Be–Hf pair (neutral atoms, isolated), lowest electronic state found, spin-unrestricted | scalar-relativistic ωB97M-V (remark: unlike r2SCAN's) | N↑ − N↓ at 0.25 Å separation: 2
Re–Pb pair (neutral atoms, isolated), lowest electronic state found, spin-unrestricted | scalar-relativistic r²SCAN | N↑ − N↓ at 1.1 Å separation: 1 | N↑ − N↓ at 1.2 Å separation: 1 | N↑ − N↓ at 1.3 Å separation: 1 | N↑ − N↓ at 1.4 Å separation: 1 | N↑ − N↓ at 1.5 Å separation: 1 | N↑ − N↓ at 1.8 Å separation: 3
Sc–Ag pair (neutral atoms, isolated), lowest electronic state found, spin-unrestricted | scalar-relativistic Hartree-Fock (remark: unlike r2SCAN's) | N↑ − N↓ at 0.45 Å separation: 2 | N↑ − N↓ at 0.5 Å separation: 4 | N↑ − N↓ at 0.6 Å separation: 4
Ar–Ge pair (neutral atoms, isolated), lowest electronic state found, spin-unrestricted | scalar-relativistic r²SCAN | N↑ − N↓ at 0.5 Å separation: 4 | N↑ − N↓ at 0.6 Å separation: 2 | N↑ − N↓ at 0.7 Å separation: 2 | N↑ − N↓ at 0.8 Å separation: 2 | N↑ − N↓ at 0.9 Å separation: 2 | N↑ − N↓ at 1 Å separation: 2
Rb–Cs pair (neutral atoms, isolated), lowest electronic state found, spin-unrestricted | scalar-relativistic r²SCAN | N↑ − N↓ at 3.25 Å separation: 0.00 | N↑ − N↓ at 3.5 Å separation: 0.00 | N↑ − N↓ at 3.75 Å separation: 0.00
Fe–Cu pair (neutral atoms, isolated), lowest electronic state found, spin-unrestricted | scalar-relativistic r²SCAN | N↑ − N↓ at 1.3 Å separation: 5 | N↑ − N↓ at 1.4 Å separation: 5 | N↑ − N↓ at 1.5 Å separation: 5 | N↑ − N↓ at 1.6 Å separation: 5 | N↑ − N↓ at 1.8 Å separation: 5 | N↑ − N↓ at 2 Å separation: 5
Co–Mo pair (neutral atoms, isolated), lowest electronic state found, spin-unrestricted | scalar-relativistic PBE0 (remark: unlike r2SCAN's) | N↑ − N↓ at 0.6 Å separation: 3
Se–Pb pair (neutral atoms, isolated), lowest electronic state found, spin-unrestricted | scalar-relativistic r²SCAN (remark: spin-contaminated, so the true ground state's may differ) | N↑ − N↓ at 0.5 Å separation: 0.00
Co–Tc pair (neutral atoms, isolated), lowest electronic state found, spin-unrestricted | scalar-relativistic MP2 (remark: less sure, as one determinant describes the pair poorly; unlike r2SCAN's) | N↑ − N↓ at 1.2 Å separation: 2 | N↑ − N↓ at 1.5 Å separation: 2 | N↑ − N↓ at 1.8 Å separation: 2 | N↑ − N↓ at 2 Å separation: 4
an isolated pair of neutral In and Cs atoms, lowest electronic state found, spin-unrestricted | scalar-relativistic LDA (remark: unlike r2SCAN's) | N↑ − N↓ at 0.6 Å separation: 2
K–Cu pair (neutral atoms, isolated), lowest electronic state found, spin-unrestricted | scalar-relativistic r²SCAN | N↑ − N↓ at 0.2 Å separation: 2 | N↑ − N↓ at 0.25 Å separation: 0.00 | N↑ − N↓ at 0.3 Å separation: 0.00 | N↑ − N↓ at 0.35 Å separation: 0.00 | N↑ − N↓ at 0.4 Å separation: 2 | N↑ − N↓ at 0.45 Å separation: 2
C–Sc pair (neutral atoms, isolated), lowest electronic state found, spin-unrestricted | scalar-relativistic Hartree-Fock (remark: unlike r2SCAN's) | N↑ − N↓ at 0.15 Å separation: 3 | N↑ − N↓ at 0.2 Å separation: 1 | N↑ − N↓ at 1.5 Å separation: 3
Be–Sc pair (neutral atoms, isolated), lowest electronic state found, spin-unrestricted | scalar-relativistic Hartree-Fock (remark: unlike r2SCAN's) | N↑ − N↓ at 1.4 Å separation: 3 | N↑ − N↓ at 1.5 Å separation: 3 | N↑ − N↓ at 2 Å separation: 1 | N↑ − N↓ at 2.2 Å separation: 1
Zr–Lu pair (neutral atoms, isolated), lowest electronic state found, spin-unrestricted | scalar-relativistic r²SCAN | N↑ − N↓ at 0.8 Å separation: 1 | N↑ − N↓ at 0.9 Å separation: 3 | N↑ − N↓ at 1 Å separation: 1 | N↑ − N↓ at 1.1 Å separation: 1 | N↑ − N↓ at 1.2 Å separation: 3 | N↑ − N↓ at 1.3 Å separation: 3
an isolated pair of neutral Ar and As atoms, lowest electronic state found, spin-unrestricted | scalar-relativistic Hartree-Fock (remark: unlike r2SCAN's) | N↑ − N↓ at 0.3 Å separation: 1
an isolated pair of neutral Mn and Re atoms, lowest electronic state found, spin-unrestricted | scalar-relativistic r²SCAN | N↑ − N↓ at 1.3 Å separation: 2 | N↑ − N↓ at 1.4 Å separation: 2 | N↑ − N↓ at 1.5 Å separation: 2 | N↑ − N↓ at 1.6 Å separation: 2
Ne–Nb pair (neutral atoms, isolated), lowest electronic state found, spin-unrestricted | scalar-relativistic r²SCAN | N↑ − N↓ at 0.5 Å separation: 1 | N↑ − N↓ at 0.6 Å separation: 1 | N↑ − N↓ at 0.7 Å separation: 1 | N↑ − N↓ at 0.8 Å separation: 1 | N↑ − N↓ at 0.9 Å separation: 1 | N↑ − N↓ at 1 Å separation: 1
N–Sb pair (neutral atoms, isolated), lowest electronic state found, spin-unrestricted | scalar-relativistic CCSD(T) (remark: unlike r2SCAN's) | N↑ − N↓ at 1 Å separation: 0.00
an isolated pair of neutral Mo and Os atoms, lowest electronic state found, spin-unrestricted | scalar-relativistic CCSD(T) (remark: unlike r2SCAN's) | N↑ − N↓ at 0.6 Å separation: 2 | N↑ − N↓ at 1.2 Å separation: 2
P–Kr pair (neutral atoms, isolated), lowest electronic state found, spin-unrestricted | scalar-relativistic r²SCAN | N↑ − N↓ at 1.8 Å separation: 1 | N↑ − N↓ at 2 Å separation: 1 | N↑ − N↓ at 2.2 Å separation: 1 | N↑ − N↓ at 2.4 Å separation: 3 | N↑ − N↓ at 2.6 Å separation: 3 | N↑ − N↓ at 2.8 Å separation: 3
H–Ba pair (neutral atoms, isolated), lowest electronic state found, spin-unrestricted | scalar-relativistic LDA (remark: unlike r2SCAN's) | N↑ − N↓ at 0.05 Å separation: 1 | N↑ − N↓ at 0.07 Å separation: 1
an isolated pair of neutral Li and Ti atoms, lowest electronic state found, spin-unrestricted | scalar-relativistic Hartree-Fock (remark: unlike r2SCAN's) | N↑ − N↓ at 0.15 Å separation: 5 | N↑ − N↓ at 1 Å separation: 3
Te–Cs pair (neutral atoms, isolated), lowest electronic state found, spin-unrestricted | scalar-relativistic r²SCAN | N↑ − N↓ at 2.8 Å separation: 1
B–Br pair (neutral atoms, isolated), lowest electronic state found, spin-unrestricted | scalar-relativistic r²SCAN | N↑ − N↓ at 1.5 Å separation: 0.00 | N↑ − N↓ at 1.6 Å separation: 0.00